an intermediate of the gas-phase ligand exchange NbF5 + AlH3 → NbHF4 + AlH2F, singlet, with both the old and the new bonds by ωB97X-D3(BJ) → interatomic distance R(Nb-F) for the bond cleaved during the reaction 2.11 Å, Mayer bond order of the reaction's scissile Nb–F bond 0.35, interatomic distance R(Al-H) for the bond cleaved during the reaction 1.74 Å, Mayer bond order of the reaction's scissile Al–H bond 0.39, Nb–H distance (bond formed in the reaction) 1.91 Å, MBO(Nb–H) for the bond formed during the reaction 0.56
an intermediate of the gas-phase ligand exchange NbF5 + AlCl3 → NbClF4 + AlCl2F, singlet, with both the old and the new bonds by ωB97X-D3(BJ) → interatomic distance R(Nb-F) for the bond cleaved during the reaction 2.10 Å, Mayer bond order of the reaction's scissile Nb–F bond 0.36, interatomic distance R(Al-Cl) for the bond cleaved during the reaction 2.24 Å, Mayer bond order of the reaction's scissile Al–Cl bond 0.69, Nb–Cl distance (bond formed in the reaction) 2.57 Å, MBO(Nb–Cl) for the bond formed during the reaction 0.59
protolytic cleavage of a ligand from NbF5 by HN(CH3)2 yielding Nb(N(CH3)2)F4 and HF in the gas phase by ωB97X-D3(BJ) → first reactant's reacting Nb–F bond length 1.87 Å, BO_Mayer(Nb–F) of the reacting bond in reactant 1 0.93, first reactant's Hirshfeld charge on niobium 1.16 e, length of the reacting H–N bond in the second reactant 1.01 Å, Mayer bond order of the reacting H-N bond in the second reactant 0.98
transition state for the gas-phase protolysis reaction NbF5 + H2O2 → Nb(OOH)F4 + HF, singlet path by ωB97X-D3(BJ) → breaking Nb–F bond length 2.20 Å, Mayer bond order (MBO) of the Nb–F bond being broken 0.41, breaking H–O bond length 1.31 Å, Mayer bond order (MBO) of the H–O bond being broken 0.35, length of the forming Nb–O bond 2.09 Å, Mayer bond order (MBO) of the Nb–O bond being formed 0.66
the reactant complex of the gas-phase protolysis NbF5 + CH3OH → Nb(CH3O)F4 + HF, singlet by ωB97X-D3(BJ) → interatomic distance R(Nb-F) for the bond cleaved during the reaction 1.88 Å, Mayer bond order of the reaction's scissile Nb–F bond 0.88, interatomic distance R(H-O) for the bond cleaved during the reaction 0.97 Å, Mayer bond order of the reaction's scissile H–O bond 0.94, Nb–O distance (bond formed in the reaction) 2.26 Å, MBO(Nb–O) for the bond formed during the reaction 0.32
activated complex of the gas-phase reaction in which SiH4 silylates NbF5 to yield Nb(SiH3)F4 and HF, singlet path by ωB97X-D3(BJ) → breaking Nb–F bond length 2.22 Å, Mayer bond order (MBO) of the Nb–F bond being broken 0.38, breaking H–Si bond length 1.94 Å, Mayer bond order (MBO) of the H–Si bond being broken 0.26, length of the forming Nb–Si bond 2.67 Å, Mayer bond order (MBO) of the Nb–Si bond being formed 0.79
gaseous NbF3⁺, doublet, cation of: niobium trifluoride by ωB97X-D3(BJ) → centre-to-ligand Nb–F distance 1.796 Å, F–Nb–F interatomic angle 117 degrees
transition state of the gas-phase ligand metathesis of NbF5 with SiH2Cl2 yielding NbClF4 and SiH2ClF, singlet path by ωB97X-D3(BJ) → breaking Nb–F bond length 2.11 Å, Mayer bond order (MBO) of the Nb–F bond being broken 0.35, breaking Si–Cl bond length 2.42 Å, Mayer bond order (MBO) of the Si–Cl bond being broken 0.55, length of the forming Nb–Cl bond 2.47 Å, Mayer bond order (MBO) of the Nb–Cl bond being formed 0.66